{"formula": "NaHO", "sg": "P4/nmm, #129", "xc": "HSE06+D3", "theoretical band gap [eV]": 5.17}
{"formula": "InGaAl2P4", "sg": "R3m, #160", "xc": "rSCAN", "mean electron mass [electron masses]": 0.36}
{"formula": "C22H2F10O2S3", "sg": "P-1", "xc": "r2SCAN+D3(BJ)", "remark": "doubtful", "hole mass (harmonic mean over directions) [m_e]": 5.393}
{"formula": "YHf2Al4", "sg": "I4/mmm", "xc": "BEEF-vdW", "remark": "doubtful: the average over energy may be far from the value at the Fermi level itself, and can even change the other way", "density of states within about 0.2 eV of the Fermi level [states/eV per atom]": 0.785}
{"formula": "PbGe2Cl6", "sg": "C2/m, #12", "case": "-2% uniaxial strain along [100]", "xc": "r2SCAN+rVV10", "theoretical smallest direct gap [eV]": 3.113}
{"formula": "Pb2HFBr2", "sg": "P-4m2, #115", "xc": "MS2", "energy of formation [eV per atom]": -1.01}
{"formula": "PtNiGeSi", "sg": "Pm, #6", "xc": "SCAN", "density of states within about 0.2 eV of the Fermi level [states/eV per atom]": 0.259}
{"formula": "ordered Zr0.5Ti0.5N", "sg": "C2/m, #12", "xc": "mBEEF", "theoretical band gap [eV]": 0.00}
{"formula": "RaAgSF", "sg": "P4/nmm, #129", "case": "-1.5% uniaxial strain along [001]", "xc": "r2SCAN", "mean electron mass [electron masses]": 0.31}
{"formula": "TaNb2Ni2Al7", "sg": "Cm", "case": "-3% uniaxial strain along [010]", "xc": "BEEF-vdW", "volume [Å³ per atom]": 15.0}
{"formula": "USSe", "sg": "Pnma, #62", "case": "+1.5% uniaxial strain along [100]", "xc": "rVV10", "net moment [μB per atom]": 0.67, "experiment": "unstrained USSe (PbCl2 type, Pnma): saturation moment per atom 0.333 μB"}
{"formula": "PtAuSn6", "sg": "R-3", "xc": "r2SCAN", "energy of formation [eV per atom]": -0.10}
{"formula": "InZnVF6", "sg": "P312", "case": "spins ferromagnetic", "xc": "TM", "theoretical band gap [eV]": 0.00}
{"formula": "FeCoNi4", "sg": "Pmmm, #47", "xc": "SCAN+rVV10", "net moment [μB per atom]": 1.22}
{"formula": "Pb3HgS4", "sg": "P-43m", "xc": "PET-OMAD-S (machine-learned potential)", "energy of formation [eV per atom]": -0.27}
{"formula": "Hf2CTe", "sg": "P6_3/mmc, #194", "xc": "rSCAN", "volume [Å³ per atom]": 17.5}
{"formula": "OsP", "sg": "Pnma, #62", "xc": "PBEsol", "theoretical band gap [eV]": 0.00}
{"formula": "Hf2ZrMo3N6", "sg": "P-62m, #189", "xc": "HSE06", "density of states within about 0.4 eV of the Fermi level [states/eV per atom]": 0.166}
{"formula": "C18H10S4", "sg": "P-1, #2", "case": "at 4 GPa", "xc": "rVV10", "volume [Å³ per atom]": 10.0}
{"formula": "ordered PbS0.25Te0.75", "sg": "R-3m, #166", "case": "+3% biaxial strain in the (0001) plane", "xc": "GW (G0W0@r2SCAN)", "theoretical smallest direct gap [eV]": 0.792}
{"formula": "NbAl3", "sg": "Pm-3m", "xc": "PBEsol+DMFT", "theoretical band gap [eV]": 0.00, "experiment": "NbAl3 (tI8 (Al3Ti type), I4/mmm): band gap 0 eV (a metal, no gap)"}
{"formula": "LiIrSi2O6", "sg": "R3, #146", "xc": "MACE-MPA-0 (machine-learned potential)", "shear modulus (Hill average) [GPa]": 61.19, "Young's modulus (Hill average) [GPa]": 166.1, "elastic constant C11 [GPa]": 348.7, "elastic constant C12 [GPa]": 128.9, "elastic constant C13 [GPa]": 111.3, "elastic constant C33 [GPa]": 339.5}
{"formula": "LaGaSn", "sg": "P6/mmm", "xc": "r2SCAN", "reflectance at 589 nm [%]": 59.20, "refractive index at 589 nm": 2.661, "extinction coefficient at 589 nm": 3.561, "refractive index at 193 nm": 1.109, "extinction coefficient at 193 nm": 2.408}
{"formula": "Na2AgAuSe2", "sg": "P-6m2", "xc": "HSE06", "remark": "without LO-TO splitting", "top optical phonon [cm⁻¹]": 181}